Relaxed structures from a DFT study of these cases:
- an N vacancy with added 2 H near the interface of Si3N4 on the polar faces of Al0.25Ga0.75N
- an N vacancy near the interface of Si3N4 on the polar faces of Al0.25Ga0.75N

They can include metastable forms and reference structures, such as a clean host or a free molecule. Learned potentials proposed many of the starting structures, and made any amorphous part.

A periodic cell (Al20Ga55H23N145Si50, charge -1), relaxed in r2SCAN:
293
Lattice="11.4786 0 0 -0.4415 11.4701 0 -0.3003 -0.2072 23.7841" pbc="T T T"
H 7.273 10.305 0.013
N 10.197 1.193 0.47
N 0.043 6.625 0.536
N 9.173 4.401 0.675
N 6.99 1.968 0.772
N 3.829 2.708 0.831
N 0.75 3.515 0.833
N 6.09 5.019 0.765
N 2.13 8.891 0.831
N 10.564 9.674 0.812
N 4.304 11.072 0.775
N 1.636 0.41 0.931
N 3.103 5.798 0.928
N 8.305 7.363 0.912
N 5.246 8.035 0.902
N 7.469 10.413 0.997
Ga 8.74 2.489 1.239
Ga 10.141 7.851 1.328
Al 9.249 10.96 1.309
Ga 6.539 0.267 1.424
Ga 3.358 0.886 1.435
Al 0.406 1.671 1.35
Ga 5.688 3.177 1.392
Ga 10.951 4.865 1.394
Ga 7.835 5.564 1.442
Al 4.762 6.263 1.446
Ga 1.795 7.042 1.369
Al 0.844 10.181 1.404
Ga 2.579 4.094 1.454
Ga 6.988 8.624 1.54
Ga 3.905 9.322 1.496
N 8.791 2.502 3.241
N 9.226 10.929 3.223
N 0.36 1.746 3.264
N 5.661 3.306 3.345
N 10.966 4.836 3.3
N 10.106 7.834 3.283
N 0.87 10.068 3.311
N 6.532 0.19 3.368
N 3.493 0.943 3.377
N 2.576 4.051 3.398
N 7.824 5.535 3.361
N 4.824 6.323 3.364
N 1.742 7.105 3.361
N 6.952 8.601 3.444
N 3.905 9.307 3.419
Ga 1.686 0.436 3.922
Ga 10.099 1.231 3.94
Ga 6.999 2 3.931
Ga 9.205 4.273 3.944
Al 3.044 5.822 3.93
Ga 10.553 9.646 3.919
Ga 3.9 2.744 3.985
Ga 0.805 3.511 3.967
Al 6.082 5.043 3.964
Ga -0.026 6.598 3.983
Ga 8.335 7.33 3.975
Al 5.226 8.067 4.024
Al 2.143 8.847 3.997
Ga 7.459 10.416 3.981
Ga 4.347 11.133 4.036
N 6.09 5.022 5.838
N 3.001 5.838 5.849
N 1.694 0.453 5.886
N 10.098 1.216 5.887
N 6.988 1.937 5.893
N 3.887 2.738 5.92
N 0.772 3.539 5.918
N 9.257 4.281 5.884
N -0.02 6.546 5.923
N 8.347 7.335 5.904
N 5.214 8.117 5.905
N 2.175 8.843 5.896
N 10.547 9.655 5.858
N 7.428 10.425 5.933
N 4.373 11.115 5.981
Al 6.553 0.191 6.538
Ga 8.76 2.485 6.515
Ga 5.664 3.237 6.529
Ga 2.568 4.045 6.529
Al 10.979 4.8 6.528
Ga 7.862 5.524 6.474
Ga 4.777 6.309 6.532
Al 1.724 7.088 6.502
Ga 10.132 7.873 6.504
Al 3.908 9.349 6.538
Ga 3.454 0.951 6.565
Ga 0.385 1.732 6.563
Ga 7.005 8.607 6.551
Ga 0.84 10.137 6.556
Ga 9.22 10.904 6.55
N 6.543 0.184 8.432
N 8.749 2.483 8.449
N 10.973 4.803 8.421
N 7.781 5.482 8.38
N 1.729 7.096 8.385
N 10.154 7.946 8.41
N 3.954 9.31 8.421
N 3.422 0.986 8.518
N 0.417 1.704 8.527
N 5.609 3.241 8.474
N 2.602 4.005 8.484
N 4.825 6.305 8.484
N 7.018 8.556 8.518
N 0.868 10.195 8.519
N 9.223 10.912 8.493
Ga 9.176 4.301 9.031
Al 6.073 4.988 9.046
Ga 8.417 7.25 9.024
Ga 10.085 1.233 9.114
Ga 6.972 1.973 9.097
Al 3.877 2.74 9.104
Ga 0.824 3.531 9.139
Ga 3.014 5.817 9.105
Ga -0.049 6.631 9.059
Al 5.258 8.07 9.086
Ga 2.173 8.855 9.125
Ga 7.448 10.385 9.112
Ga 4.313 11.121 9.075
Al 1.718 0.456 9.177
Ga 10.577 9.697 9.2
H 9.103 6.634 10.328
N 5.995 4.884 10.931
N 3.839 2.74 11
N 9.154 4.279 10.954
N 2.947 5.86 11.047
N -0.046 6.711 10.97
H 7.296 6.939 10.97
N 5.231 8.109 10.951
N 7.419 10.481 11.047
N 4.245 11.057 11.012
N 1.683 0.484 11.097
N 10.064 1.321 11.052
N 7.011 1.975 11.068
N 0.784 3.531 11.13
N 2.191 8.825 11.09
N 10.616 9.851 11.213
Ga 10.923 4.933 11.499
Ga 7.727 5.505 11.547
Ga 4.784 6.292 11.548
Ga 6.445 0.162 11.595
Al 0.342 1.736 11.65
Al 8.761 2.562 11.586
Ga 5.597 3.166 11.635
Ga 9.881 8.061 11.588
Ga 7.224 8.582 11.588
Al 3.95 9.266 11.616
Ga 3.455 0.963 11.717
Al 1.643 7.099 11.678
Ga 9.136 11.045 11.734
Ga 2.577 4.079 11.776
Ga 0.957 10.14 11.869
H 0.223 1.544 13.23
H 3.735 1.124 13.3
N 6.072 -0.003 13.43
N 8.916 2.952 13.391
N 10.787 5.219 13.439
N 8.095 5.803 13.422
N 5.021 6.11 13.453
N 10.008 7.859 13.52
N 6.973 8.321 13.498
N 1.402 7.158 13.56
N 4.051 8.696 13.575
N 5.552 3.127 13.731
N 2.946 4.28 13.658
N 9.005 0.012 13.81
H -0.015 4.553 13.838
N 1.58 9.845 13.83
H 6.532 3.367 13.92
Si 9.146 4.585 13.901
Si 8.402 7.447 13.985
Si 5.487 7.628 14.039
H 4.261 9.631 13.962
Si -0.215 6.861 14.101
Si 4.55 4.661 14.204
H 0.428 2.667 14.281
Si 2.381 8.352 14.321
H 9.306 10.981 14.348
Si 5.579 1.333 14.445
Si 6.942 11.176 14.482
Si 8.813 1.725 14.568
N 0.539 3.398 15
N 7.235 1.382 15.149
Si 2.163 3.901 15.116
Si 0.884 10.611 15.113
N 1.507 0.815 15.383
N 10.657 10.657 15.538
N 9.189 4.352 15.578
N 3.355 2.738 15.713
N 8.456 7.841 15.719
N 4.64 0.459 15.781
N 10.073 1.851 15.773
N 5.673 7.65 15.762
N 6.579 10.177 15.799
N 4.702 4.833 15.944
N -0.383 6.794 15.869
Si 10.596 3.475 16.009
N 2.793 8.05 16.021
Si -0.12 0.82 16.134
Si 3.008 1.177 16.146
H 9.043 5.15 16.18
N 1.945 5.25 16.253
Si 7.026 8.58 16.286
Si 9.803 7.583 16.743
Si 4.531 3.342 16.834
Si 4.361 7.93 16.754
N 1.274 10.036 16.761
Si 5.258 10.861 16.779
H 6.409 2.057 16.916
Si 0.493 5.755 16.999
Si 3.439 5.392 17.053
Si -0.378 10.206 17.154
N 4.236 9.576 17.399
N 11.054 4.212 17.46
Si 2.498 9.168 17.451
N 5.691 2.365 17.58
H 6.803 6.048 17.692
N 2.585 1.349 17.798
N 10.295 8.918 17.795
N -0.161 0.323 17.865
N 9.394 6.437 17.944
N 6.851 0.121 18.036
N 4.048 6.698 17.957
N 7.076 8.763 18.007
N 3.491 4.003 18.059
H 2.019 0.617 18.197
N 0.601 6.742 18.446
H 8.748 2.134 18.48
Si 7.923 5.994 18.644
Si 7.366 10.355 18.732
Si 2.663 2.733 18.792
Si 10.051 3.885 18.9
Si 5.916 1.277 19.006
N 9.627 2.205 18.988
N 8.344 4.428 19.192
Si 10.561 6.509 19.224
N 2.1 8.846 19.194
Si 10.349 0.684 19.278
N 8.97 10.668 19.367
Si 10.106 9.294 19.496
Si 6.494 8.123 19.569
Si 4.266 6.276 19.674
N 4.974 -0.059 19.813
N 1.283 3.025 19.819
Si 1.599 7.265 19.794
N 10.918 4.973 19.931
N 3.791 2.308 19.993
N 5.418 4.904 20.023
N 2.557 5.856 20.134
N 7.493 6.861 20.102
N 4.888 7.921 20.129
N 6.389 2.479 20.23
N 9.898 7.768 20.174
N 6.632 9.752 20.173
Si 7.102 4.047 20.29
N 2.135 0.315 20.368
Si 1.711 10.06 20.436
Si 1.114 4.651 20.465
N -0.034 9.886 20.457
Si 4.885 3.371 20.612
Si 3.767 0.743 20.652
Si 4.777 9.736 20.655
Si 1.12 1.595 20.905
N 10.98 0.934 20.998
H -0.394 10.701 20.97
Si 8.69 7.372 21.321
N 0.702 7.367 21.419
H 0.159 8.23 21.377
N 3.133 9.874 21.532
Si 7.256 10.092 21.769
N 8.362 0.281 22.015
N 7.344 4.319 22.032
N 0.767 4.825 22.181
N 9.542 6.027 22.216
N 8.202 8.745 22.175
N 4.067 0.938 22.332
N 4.505 3.645 22.27
N 5.526 10.146 22.261
H 7.56 0.821 22.364
Si 9.803 1.253 22.373
N 1.663 2.294 22.391
N 10.104 3.033 22.376
H 5.47 6.138 22.396
Si -0.166 6.239 22.501
Si 8.954 4.401 22.686
Si 5.762 4.747 22.796
Si 4.045 10.824 22.81
Si 3.418 2.409 22.895
Si 0.366 3.346 22.895
H 1.909 8.664 23.594
H 10.21 9.444 23.572
H 7.947 7.313 23.686
H 4.975 7.889 23.665

A periodic cell (Al20Ga55H23N145Si50, charge -1), relaxed in r2SCAN:
293
Lattice="11.4786 0 0 -0.4415 11.4701 0 -0.3003 -0.2072 23.7841" pbc="T T T"
H 7.26 10.322 0.011
N 10.192 1.2 0.472
N 0.038 6.628 0.537
N 9.17 4.408 0.678
N 6.986 1.984 0.779
N 3.83 2.714 0.831
N 0.745 3.521 0.836
N 6.088 5.026 0.764
N 2.118 8.897 0.831
N 10.555 9.68 0.812
N 4.3 11.077 0.769
N 1.629 0.417 0.933
N 3.099 5.804 0.935
N 8.299 7.37 0.912
N 5.238 8.039 0.904
N 7.461 10.423 0.996
Ga 8.735 2.502 1.25
Ga 10.135 7.857 1.332
Al 9.243 10.969 1.309
Ga 6.531 0.281 1.421
Ga 3.352 0.893 1.434
Al 0.399 1.678 1.355
Ga 5.685 3.192 1.405
Ga 10.945 4.87 1.405
Ga 7.832 5.573 1.448
Ga 1.787 7.047 1.373
Al 0.832 10.189 1.407
Ga 2.575 4.098 1.456
Al 4.76 6.266 1.452
Ga 6.982 8.632 1.539
Ga 3.895 9.329 1.488
N 9.219 10.944 3.222
N 0.349 1.757 3.266
N 8.782 2.526 3.256
N 10.951 4.846 3.314
N 10.094 7.844 3.287
N 0.851 10.079 3.313
N 6.517 0.213 3.362
N 3.481 0.958 3.376
N 5.655 3.331 3.36
N 2.566 4.059 3.4
N 7.817 5.553 3.366
N 4.819 6.326 3.37
N 1.728 7.111 3.365
N 6.939 8.616 3.443
N 3.887 9.322 3.409
Ga 1.674 0.447 3.922
Ga 10.087 1.247 3.945
Ga 6.989 2.019 3.938
Al 3.035 5.829 3.93
Ga 10.537 9.652 3.931
Ga 3.894 2.758 3.991
Ga 0.794 3.521 3.971
Ga 9.186 4.299 3.978
Al 6.089 5.065 3.995
Ga -0.043 6.611 3.997
Ga 8.323 7.346 3.986
Al 5.206 8.079 4.011
Al 2.126 8.858 3.992
Ga 7.446 10.44 3.966
Ga 4.334 11.146 4.029
N 2.99 5.844 5.848
N 1.68 0.464 5.887
N 10.082 1.239 5.892
N 6.975 1.966 5.897
N 3.886 2.757 5.927
N 0.759 3.549 5.921
N 9.227 4.324 5.928
N 6.119 5.058 5.883
N -0.042 6.56 5.939
N 8.324 7.376 5.912
N 5.172 8.13 5.881
N 2.149 8.855 5.886
N 10.522 9.658 5.875
N 7.41 10.47 5.906
N 4.356 11.133 5.973
Al 6.533 0.221 6.53
Ga 8.745 2.512 6.526
Ga 5.663 3.27 6.545
Ga 2.556 4.054 6.531
Al 10.967 4.807 6.538
Ga 4.767 6.323 6.531
Al 1.71 7.098 6.493
Ga 6.961 8.656 6.504
Al 3.878 9.369 6.519
Ga 9.197 10.922 6.545
Ga 3.441 0.967 6.563
Ga 0.37 1.742 6.565
Ga 7.871 5.61 6.593
Ga 10.096 7.878 6.552
Ga 0.816 10.146 6.553
N 6.508 0.238 8.425
N 10.975 4.788 8.427
N 1.726 7.094 8.373
N 6.888 8.678 8.413
N 3.892 9.338 8.4
N 3.404 1.001 8.517
N 0.4 1.701 8.53
N 8.736 2.514 8.459
N 5.618 3.292 8.491
N 2.595 4.004 8.485
N 7.833 5.65 8.549
N 4.818 6.313 8.481
N 10.119 7.92 8.475
N 0.834 10.197 8.518
N 9.197 10.92 8.49
Ga -0.04 6.601 9.033
Al 5.193 8.1 9.022
Ga 10.067 1.24 9.117
Ga 6.962 2.005 9.107
Al 3.882 2.752 9.104
Ga 0.823 3.517 9.146
Ga 9.174 4.332 9.066
Al 6.103 5.037 9.094
Ga 3.013 5.812 9.096
Ga 2.136 8.856 9.114
Ga 7.399 10.433 9.081
Ga 4.291 11.134 9.065
Al 1.701 0.453 9.171
Ga 10.548 9.693 9.201
Ga 8.31 7.564 9.268
N 0.045 6.605 10.941
H 7.282 6.86 10.942
N 5.154 8.086 10.897
N 3.844 2.712 11
N 9.188 4.191 10.971
N 6.032 4.862 10.97
N 2.97 5.817 11.038
N 7.393 10.444 11.036
N 4.234 11.039 11.005
N 1.661 0.435 11.091
N 10.06 1.249 11.061
N 7.011 1.948 11.077
N 0.798 3.477 11.139
N 2.164 8.797 11.08
H 9.062 6.573 11.245
N 10.571 9.741 11.217
Ga 7.043 8.536 11.405
Ga 10.933 4.859 11.516
Ga 4.793 6.251 11.535
Ga 10.065 7.856 11.529
Ga 6.433 0.146 11.597
Al 8.77 2.503 11.603
Ga 5.602 3.144 11.64
Ga 7.792 5.463 11.648
Al 3.911 9.257 11.597
Ga 3.435 0.936 11.716
Al 0.333 1.688 11.656
Al 1.687 7.05 11.672
Ga 9.116 10.972 11.733
Ga 2.584 4.041 11.774
Ga 0.927 10.097 11.866
H 0.223 1.503 13.239
H 3.677 1.086 13.292
N 6.076 -0.001 13.435
N 8.937 2.905 13.409
N 5.003 6.095 13.441
N 7.01 8.243 13.353
N 10.778 5.178 13.454
N 1.4 7.128 13.548
N 9.99 7.797 13.465
N 4.062 8.679 13.545
N 8.041 5.713 13.569
N 5.56 3.107 13.742
N 2.951 4.256 13.654
N 9.014 -0.027 13.814
N 1.584 9.811 13.819
H 6.54 3.36 13.921
H -0.021 4.515 13.853
H 4.264 9.613 13.938
Si 9.143 4.526 13.958
Si 8.399 7.381 13.973
Si 5.511 7.607 13.988
Si -0.22 6.825 14.089
Si 4.555 4.645 14.2
H 0.445 2.632 14.291
Si 2.39 8.321 14.305
H 9.309 10.933 14.351
Si 5.608 1.331 14.464
Si 6.95 11.165 14.478
Si 8.84 1.687 14.585
N 0.557 3.363 15.009
Si 2.175 3.882 15.114
Si 0.907 10.58 15.11
N 7.258 1.36 15.164
N 1.532 0.783 15.383
N 10.681 10.623 15.537
N 9.212 4.282 15.628
N 3.368 2.724 15.715
N 5.702 7.648 15.714
N 8.469 7.851 15.691
N 4.658 0.452 15.785
N 10.101 1.808 15.786
N 6.59 10.159 15.784
N 4.708 4.824 15.937
N -0.383 6.779 15.856
Si 10.63 3.429 16.036
N 2.816 8.025 16
Si -0.092 0.783 16.136
Si 3.024 1.163 16.148
H 9.06 5.088 16.218
N 1.951 5.24 16.242
Si 7.043 8.572 16.28
Si 9.804 7.572 16.729
Si 4.387 7.911 16.719
Si 4.54 3.336 16.834
N 1.297 10.003 16.757
Si 5.271 10.846 16.772
H 6.425 2.056 16.919
Si 3.446 5.385 17.043
Si 0.501 5.743 16.993
Si -0.354 10.177 17.154
Si 2.523 9.139 17.446
N 4.258 9.552 17.38
N 11.088 4.194 17.473
N 5.703 2.361 17.58
H 6.813 6.029 17.686
N 2.592 1.343 17.796
N 10.301 8.899 17.789
N -0.135 0.294 17.868
N 9.399 6.423 17.931
N 4.069 6.691 17.939
N 6.857 0.107 18.029
N 7.087 8.751 18
N 3.497 3.999 18.054
H 2.025 0.611 18.198
N 0.609 6.736 18.436
H 8.769 2.123 18.469
Si 7.931 5.979 18.64
Si 7.375 10.345 18.727
Si 2.669 2.729 18.79
Si 10.069 3.874 18.904
Si 5.924 1.268 19.002
N 9.649 2.192 18.977
N 8.359 4.416 19.194
Si 10.568 6.502 19.214
N 2.115 8.835 19.189
Si 10.366 0.669 19.274
N 8.979 10.657 19.36
Si 10.112 9.282 19.489
Si 6.502 8.113 19.563
Si 4.277 6.269 19.663
N 4.979 -0.067 19.806
N 1.293 3.019 19.822
Si 1.606 7.257 19.79
N 10.928 4.971 19.931
N 3.802 2.302 19.986
N 5.428 4.895 20.014
N 2.567 5.851 20.125
N 7.5 6.851 20.094
N 4.895 7.913 20.121
N 6.399 2.469 20.229
N 9.903 7.758 20.167
N 6.64 9.742 20.167
Si 7.112 4.037 20.291
N 2.141 0.31 20.368
N -0.025 9.876 20.445
Si 1.721 10.053 20.429
Si 1.123 4.646 20.467
Si 3.774 0.739 20.647
Si 4.894 3.365 20.609
Si 4.783 9.729 20.651
Si 1.126 1.589 20.909
N 10.987 0.926 20.999
H -0.386 10.688 20.963
Si 8.696 7.363 21.316
N 0.708 7.361 21.415
H 0.167 8.225 21.371
N 3.141 9.87 21.526
Si 7.262 10.085 21.766
N 8.367 0.275 22.011
N 7.348 4.314 22.032
N 0.774 4.823 22.181
N 9.546 6.022 22.214
N 8.209 8.738 22.168
N 4.073 0.938 22.327
N 4.509 3.644 22.266
N 5.532 10.143 22.256
H 7.563 0.816 22.351
Si 9.805 1.251 22.375
N 1.666 2.292 22.395
N 10.106 3.031 22.375
H 5.476 6.136 22.388
Si -0.163 6.237 22.501
Si 8.956 4.4 22.688
Si 5.765 4.747 22.796
Si 4.05 10.823 22.806
Si 3.423 2.409 22.896
Si 0.369 3.346 22.897
H 1.892 8.667 23.594
H 10.2 9.447 23.572
H 7.943 7.32 23.685
H 4.967 7.886 23.667

A periodic cell (Al20Ga55H23N145Si50, net moment 1 μB), relaxed in r2SCAN:
293
Lattice="11.4786 0 0 -0.4415 11.4701 0 -0.3003 -0.2072 23.7841" pbc="T T T"
H 7.279 10.307 0.016
N 10.196 1.194 0.473
N 0.04 6.626 0.54
N 9.173 4.403 0.679
N 6.989 1.973 0.777
N 3.829 2.709 0.832
N 0.748 3.516 0.836
N 6.088 5.022 0.766
N 2.121 8.892 0.84
N 10.56 9.673 0.819
N 4.302 11.072 0.772
N 1.632 0.409 0.942
N 3.097 5.801 0.942
N 8.302 7.365 0.916
N 5.242 8.037 0.906
N 7.468 10.415 1.002
Ga 8.74 2.49 1.237
Ga 10.137 7.851 1.332
Al 9.249 10.96 1.313
Ga 6.535 0.269 1.418
Ga 3.356 0.887 1.432
Al 0.403 1.673 1.351
Ga 5.686 3.181 1.391
Ga 10.951 4.868 1.399
Ga 7.833 5.566 1.444
Al 4.76 6.264 1.446
Ga 1.787 7.043 1.376
Al 0.835 10.181 1.413
Ga 2.576 4.092 1.454
Ga 6.985 8.625 1.541
Ga 3.899 9.324 1.491
N 8.788 2.503 3.245
N 9.226 10.925 3.233
N 0.355 1.748 3.268
N 5.657 3.31 3.348
N 10.963 4.841 3.311
N 10.097 7.833 3.292
N 0.853 10.067 3.325
N 6.525 0.194 3.365
N 3.486 0.945 3.378
N 2.571 4.05 3.401
N 7.821 5.537 3.366
N 4.818 6.322 3.368
N 1.727 7.105 3.373
N 6.944 8.603 3.449
N 3.892 9.311 3.417
Ga 1.679 0.436 3.918
Ga 10.096 1.23 3.938
Ga 6.994 2.003 3.922
Ga 9.201 4.274 3.943
Al 3.035 5.822 3.923
Ga 10.542 9.635 3.939
Ga 3.897 2.745 3.981
Ga 0.801 3.511 3.964
Al 6.079 5.046 3.964
Ga -0.042 6.604 4
Ga 8.328 7.333 3.977
Al 5.212 8.07 4.012
Al 2.132 8.848 3.997
Ga 7.453 10.424 3.97
Ga 4.34 11.135 4.029
N 6.091 5.028 5.845
N 2.987 5.838 5.848
N 1.687 0.449 5.891
N 10.096 1.21 5.89
N 6.983 1.944 5.891
N 3.886 2.74 5.921
N 0.769 3.537 5.919
N 9.253 4.282 5.891
N 8.326 7.343 5.916
N 5.189 8.121 5.893
N 2.159 8.844 5.898
N 10.529 9.629 5.897
N 7.42 10.44 5.924
N -0.046 6.557 5.956
N 4.365 11.12 5.979
Al 6.543 0.2 6.527
Ga 8.758 2.48 6.502
Ga 5.662 3.242 6.521
Ga 2.565 4.044 6.52
Al 10.978 4.794 6.524
Ga 7.863 5.53 6.473
Ga 4.766 6.311 6.511
Al 1.712 7.091 6.498
Ga 6.974 8.628 6.512
Al 3.889 9.358 6.523
Ga 9.209 10.903 6.55
Ga 3.449 0.954 6.558
Ga 0.381 1.729 6.557
Ga 10.087 7.86 6.568
Ga 0.827 10.135 6.556
N 6.534 0.202 8.428
N 8.756 2.472 8.44
N 10.989 4.788 8.42
N 7.807 5.489 8.395
N 1.713 7.096 8.387
N 3.919 9.325 8.411
N 3.42 0.994 8.519
N 0.417 1.695 8.528
N 5.621 3.261 8.477
N 2.609 4.003 8.481
N 4.82 6.308 8.469
N 10.049 7.893 8.539
N 6.946 8.605 8.47
N 0.842 10.184 8.528
N 9.214 10.901 8.501
Ga 9.202 4.273 9.014
Al 6.087 5.007 9.023
Ga -0.051 6.601 9.046
Al 5.209 8.082 9.037
Ga 10.09 1.222 9.113
Ga 6.978 1.985 9.086
Al 3.893 2.748 9.097
Ga 0.842 3.512 9.132
Ga 3.014 5.811 9.091
Ga 8.252 7.271 9.06
Ga 2.154 8.856 9.122
Ga 7.429 10.406 9.095
Ga 4.308 11.129 9.065
Al 1.721 0.452 9.171
Ga 10.559 9.693 9.219
H 8.78 6.576 10.577
N 9.232 4.22 10.933
N 6.121 4.986 10.916
N 5.172 8.099 10.915
N 3.909 2.776 10.997
N 2.985 5.842 11.038
N 0.022 6.651 10.965
N 7.419 10.469 11.046
N 4.263 11.062 11.007
N 1.721 0.49 11.094
N 10.087 1.282 11.054
N 7.039 1.988 11.059
N 0.83 3.502 11.129
N 2.186 8.82 11.091
H 8.647 8.272 11.24
N 10.648 9.844 11.236
Ga 10.975 4.871 11.513
Ga 7.874 5.523 11.496
Ga 4.803 6.281 11.55
Ga 6.982 8.617 11.516
Ga 6.459 0.187 11.593
Al 8.798 2.535 11.582
Ga 5.67 3.226 11.63
Al 3.926 9.286 11.618
Ga 3.494 0.992 11.71
Al 0.363 1.714 11.652
Al 1.706 7.076 11.687
Ga 10.232 7.998 11.659
Ga 2.611 4.064 11.781
Ga 9.141 11.024 11.762
Ga 0.997 10.169 11.884
H 0.24 1.521 13.231
H 3.757 1.148 13.294
N 6.09 0.01 13.423
N 8.943 2.951 13.382
N 10.821 5.209 13.441
N 8.138 5.812 13.379
N 5.033 6.108 13.447
N 6.994 8.291 13.421
N 10.049 7.85 13.535
N 1.424 7.158 13.559
N 4.074 8.701 13.562
N 5.579 3.148 13.722
N 2.958 4.283 13.658
N 9.022 0.008 13.806
N 1.602 9.85 13.826
H 6.554 3.39 13.939
H 0.007 4.537 13.858
Si 9.172 4.583 13.891
Si 8.426 7.448 13.967
Si 5.506 7.622 14.031
H 4.286 9.633 13.958
Si -0.177 6.84 14.132
Si 4.562 4.662 14.208
H 0.447 2.656 14.29
Si 2.403 8.358 14.323
Si 5.592 1.345 14.442
H 9.322 10.985 14.358
Si 6.957 11.192 14.482
Si 8.833 1.732 14.567
N 0.553 3.395 15
N 7.253 1.393 15.142
Si 2.177 3.9 15.12
Si 0.901 10.615 15.113
N 1.524 0.817 15.381
N 10.673 10.658 15.532
N 9.201 4.357 15.565
N 3.376 2.74 15.707
N 5.696 7.658 15.745
N 8.469 7.847 15.694
N 4.657 0.463 15.772
N 10.089 1.851 15.771
N 6.595 10.178 15.783
N 4.715 4.838 15.942
N -0.369 6.786 15.877
Si 10.607 3.476 16.011
N 2.813 8.049 16.012
Si -0.104 0.82 16.138
Si 3.025 1.18 16.146
H 9.047 5.147 16.178
N 1.954 5.251 16.252
Si 7.044 8.587 16.286
Si 9.81 7.583 16.74
Si 4.38 7.93 16.747
Si 4.545 3.347 16.837
N 1.288 10.028 16.754
Si 5.272 10.864 16.776
H 6.427 2.064 16.92
Si 0.505 5.747 17.012
Si 3.45 5.396 17.053
Si -0.365 10.204 17.151
N 4.252 9.576 17.388
N 11.06 4.211 17.461
Si 2.513 9.167 17.452
N 5.703 2.368 17.579
H 6.811 6.046 17.686
N 2.597 1.355 17.793
N 10.301 8.917 17.787
N -0.148 0.321 17.861
N 9.398 6.437 17.936
N 6.859 0.121 18.029
N 4.065 6.702 17.951
N 7.091 8.765 18.002
N 3.5 4.006 18.054
H 2.033 0.621 18.195
N 0.608 6.743 18.447
H 8.747 2.134 18.495
Si 7.928 5.992 18.642
Si 7.376 10.358 18.731
Si 2.672 2.736 18.793
Si 10.057 3.883 18.904
Si 5.923 1.278 19.007
N 9.637 2.203 18.983
N 8.352 4.428 19.191
Si 10.566 6.509 19.223
N 2.11 8.847 19.189
Si 10.36 0.684 19.278
N 8.98 10.668 19.36
Si 10.112 9.293 19.492
Si 6.503 8.124 19.568
Si 4.276 6.278 19.675
N 4.981 -0.059 19.808
N 1.293 3.028 19.818
Si 1.607 7.267 19.797
N 10.925 4.974 19.93
N 3.804 2.308 19.988
N 5.426 4.904 20.021
N 2.567 5.86 20.13
N 7.5 6.861 20.097
N 4.896 7.924 20.124
N 6.399 2.479 20.23
N 9.902 7.769 20.17
N 6.641 9.753 20.169
Si 7.109 4.048 20.292
N 2.142 0.318 20.363
N -0.027 9.886 20.449
Si 1.719 10.063 20.432
Si 1.121 4.652 20.468
Si 3.774 0.743 20.649
Si 4.894 3.371 20.613
Si 4.783 9.737 20.654
Si 1.126 1.596 20.905
N 10.986 0.934 20.996
H -0.388 10.7 20.964
Si 8.695 7.372 21.321
N 0.706 7.368 21.419
H 0.164 8.232 21.376
N 3.139 9.876 21.527
Si 7.261 10.092 21.769
N 8.367 0.281 22.011
N 7.348 4.322 22.033
N 0.772 4.827 22.182
N 9.547 6.028 22.216
N 8.206 8.744 22.175
H 7.562 0.825 22.345
N 4.071 0.939 22.33
N 4.508 3.646 22.27
N 5.531 10.147 22.258
Si 9.806 1.253 22.372
N 1.666 2.294 22.393
N 10.106 3.033 22.377
H 5.469 6.141 22.396
Si -0.163 6.241 22.502
Si 8.957 4.403 22.688
Si 5.764 4.75 22.797
Si 4.049 10.824 22.807
Si 3.421 2.41 22.895
Si 0.368 3.347 22.896
H 1.894 8.664 23.602
H 10.207 9.443 23.579
H 7.945 7.317 23.689
H 4.972 7.889 23.669
